Y<sub>2</sub>SiS [I4<sub>1</sub>/amd]; r2SCAN; density of states within about 0.4 eV of the Fermi energy 0.196 states/eV per atom
Bi<sub>4</sub>CuTe<sub>7</sub> [P-3m1], substitutional Sn impurity at the Bi site (site 2 of 2), substituted fraction x = 1/12; HSE12s; density of states within about 0.4 eV of the Fermi energy 0.416 states/eV per atom
Mo<sub>4</sub>V(001) surface [C2/m], 8.0 Å thick film; r2SCAN; density of states within about 0.2 eV of the Fermi energy 0.752 states/eV per atom
avogadrite (KBF<sub>4</sub>) [Pnma], (100) face, 8.6 Å thick film; r2SCAN+rVV10; calculated E<sub>g</sub>^dir 8.262 eV
Nb<sub>2</sub>Ba<sub>2</sub>O<sub>7</sub>(110) surface [C2/m], 12.4 Å thick film; HSE06; electron affinity χ 1.55 eV
NiIrCr, thin (010)-oriented layer, thickness: approx. 8 Å, indexing: ordered cell, substitution: W for outermost Cr; HISS; calculated band gap E<sub>g</sub> 0.00 eV
A15 SnTa<sub>3</sub>, substitutional Cu impurity at the Sn site, substituted fraction x = 1/8; PBEsol; substitution energy 1.46 eV
Na<sub>3</sub>Ba<sub>3</sub>As<sub>2</sub>Bi(10-10) surface [P-62m], 21.2 Å thick film; HISS+SOC; electron affinity χ 1.49 eV
MnTaTe<sub>2</sub> [P2<sub>1</sub>/c], two-dimensional crystal, 1L; PET-OMat-S (machine-learned potential) (remark: doubtful: it includes the strain energy of another functional's geometry); enthalpy of formation -0.27 eV atom⁻¹
AgTl3Te2 [P21/c], (010) surface, 11.1 Å film; HSE06 (remark: doubtful: differences from other cells or methods may come from unequal k-meshes, smearings or other settings); VBM depth below vacuum 4.88 eV
Cu<sub>2</sub>SrO<sub>4</sub> [I4<sub>1</sub>/a], substitutional S impurity at the O site, substituted fraction x = 1/16; r2SCAN+rVV10; substitution energy 2.23 eV
InAgBaP<sub>2</sub>(110) surface [C2/m], 8.1 Å thick film; BLYP; VBM depth below vacuum 3.17 eV